Simulation summary

rev-vdW-DF2 run on a parallel bilayer of WSe2 in AbA BcB stacking, under a vertical pressure of 8 GPa, sites lettered from the bottom, anions in capitals (remark: not checked against measurements) finished: valence band maximum with respect to the top-surface vacuum level = -4.859 eV, energy of the conduction band bottom with the top-side vacuum level set to zero = -3.936 eV
r2SCAN+rVV10 run on a 7-layer stack of WS2 in AbA BcB CaC AbA BcB CaC AbA stacking, sites lettered from the bottom, anions in capitals (remark: not checked against measurements) finished: valence band edge Ev at the zone centre relative to the vacuum above the top surface = -5.407 eV, layer 1 character of the valence-band maximum (bottom layer = 1) = 0.00 %, layer 2 character of the valence-band maximum (bottom layer = 1) = 0.00 %, layer 3 character of the valence-band maximum (bottom layer = 1) = 2 %, layer 4 character of the valence-band maximum (bottom layer = 1) = 12 %, layer 5 character of the valence-band maximum (bottom layer = 1) = 31 %
optB86b-vdW run on a 4-layer stack of MoS2 in AbA BcB CaC BcB stacking, sites lettered from the bottom, anions in capitals (remark: not checked against measurements) finished: valence band maximum with respect to the top-surface vacuum level = -5.494 eV, energy of the conduction band bottom with the top-side vacuum level set to zero = -4.482 eV
HSE06 on r2SCAN+rVV10 geometries run on an antiparallel bilayer of BN in Ab Cb stacking, sites lettered from the bottom, anions in capitals (remark: not checked against measurements) finished: highest valence-band energy minus the top-side vacuum energy, at 0.98 of the way from the Γ point to the K point = -6.597 eV, layer 1 character of the valence-band maximum (bottom layer = 1) = 50 %, layer 2 character of the valence-band maximum (bottom layer = 1) = 50 %, EC(K) − E_vac,top = -1.102 eV, contribution of layer 1 from the bottom to the conduction band minimum = 50 %, contribution of layer 2 from the bottom to the conduction band minimum = 50 %